First-principles data

[HSE06] ScGaO3 [P63cm], temperature: 300: BTE-predicted c-direction phonon thermal conductivity κph at 300 K in HSE06 = 12.12 W/(m·K)
[HSE06] Li6TaSe4Br3 [R3], temperature: 300: BTE-predicted c-direction phonon thermal conductivity κph at 300 K in HSE06 = 2.31 W/(m·K)